DFT results

crystal	space group	case	theory	remark	result
fcc copper	-	-	DFT-r2SCAN	-	average DOS within approximately ±0.2 eV of the Fermi level 0.283 states/eV per atom; average band velocity magnitude at E_F 11.52 10⁵ m/s
ordered ZnSn0.5Ge0.5O3	R3	biaxially strained by +2% in the (0001) plane	rigid-ion Morse (force field)	-	V/N 10.7 Å³/atom
TaFe2	Fd-3m	-	DFT-PBEsol	-	average DOS within approximately ±0.2 eV of the Fermi level 1.337 states/eV per atom; spin polarization near the Fermi level -16.83 %; highest spin magnetic moment among all atomic sites 1.295 Bohr magnetons
O6 S1 Sn3	Cmcm	-	r2SCAN+rVV10	-	formation energy from the elements -1.49 eV atom⁻¹
Bi1 Sb1 Se1 Te2	R3m	-	MS2	doubtful: the gap is so narrow that the bands may be crossed or inverted	computed band gap 0.13 eV
Pb3SnTi2O9	Cmmm	-	PET-OMat-S (machine-learned potential)	-	V/N 13.1 Å³/atom
strontium hydride fluoride	F-43m	-	GW (G0W0@PBE)	-	computed band gap 7.41 eV
Bi2Te3	-	sheet	DFT-HSE06	-	computed band gap 1.45 eV